First-principles data

zinc-blende ZnSe (space group F-43m), interstitial H, charge -1, C2v symmetry, local vibrational mode: the highest of 3, an asymmetric Zn-H-Zn stretch by r²SCAN (remark: the structure may be metastable in r2SCAN) → H→D isotope shift of the defect's harmonic vibrational frequency -388.9 cm⁻¹, H/D wavenumber ratio in the harmonic approximation on deuteration of the defect 1.410
wurtzite AlN (space group P63mc), C on N's site next to a vacancy of Al, net spin 0 μB at charge -2 and 1 μB at charge -3, in a metastable form at charge -2 by r²SCAN (remark: the pair isn't bound at some charges; this method missed its lab check) → (2−/3−) defect level above the top of the valence band 2.56 eV, (2−/3−) defect level below the bottom of the conduction band 2.35 eV
Σ5 (310)[001] symmetric tilt grain boundary in fluorite CoSi2 with Ti at the Si site, 1.12 solutes per nm² of boundary by r²SCAN (remark: not checked against measurements; a lower structure may exist) → most-stable-site segregation energy, bulk CoSi2 same-site reference, negative when bound -1.39 eV
4-atom In nanocluster on the clean (10-10) face of wurtzite-type ZnO, adsorption only, no surface reaction by r²SCAN+rVV10 (remark: this method missed its lab check) → energy of the heaped or upright form relative to the flat-lying form 0.96 eV